Simulation summary

r2SCAN predicts that a Lu substitutional on Hf (Lu_Hf) in manganese hafnium fluoride MnHfF6 in R-3, no. 148 (substitution level 1/4) has an average distance from the impurity site to the 6 nearest atoms of 2.125 Å.
PBEsol gives FeSi4As3P in P1, no. 1 a V/N of 17.1 A^3/atom.
PBEsol predicts that the (10-10) face of BaPd2Ga intermetallic in P63/mmc, no. 194 (3.8-Å-thick slab) has a DOS within ~0.2 eV of EF of 0.549 states/eV per atom.
MACE-MPA-0 (machine-learned potential) gives HfZrNi4Cu6 intermetallic in Immm, no. 71 a V/N of 13.4 A^3/atom.
PBEsol gives a Fe substitutional on Pt (Fe_Pt) in C15 Laves phase BaPt2 (substitution level 1/16) a DOS within ~0.4 eV of EF of 0.557 states/eV per atom, a spin polarization near the Fermi level of -18.17 %, a net magnetic moment of the simulation cell (spin only) of 2.431 μB and a largest atomic spin magnetic moment of 2.729 μB.
HSE12 predicts that the (001) face of Nb6Mo5Pt intermetallic in Immm, no. 71 (6.8-Å-thick slab) has an electron work function of 4.76 eV.
SCAN+rVV10 predicts that a neutral Sb vacancy defect (Vac_Sb) (next to 2 Sc and 4 Y) in yttrium scandium antimonide Y5Sc3Sb8 in R-3m, no. 166 (32-atom host supercell, chemical potentials taken from the elemental phases) (remark: doubtful: it includes the strain energy of another functional's geometry) has a ΔEf of 3.27 eV.
optPBE-vdW predicts that a neutral Al-on-In antisite defect (Al_In) (site 2 of 6) in In3AlNP3 in Cm, no. 8 (48-atom host supercell, chemical potentials taken from the elemental phases) (remark: doubtful: it includes the strain energy of another functional's geometry) has a ΔEf of -1.45 eV.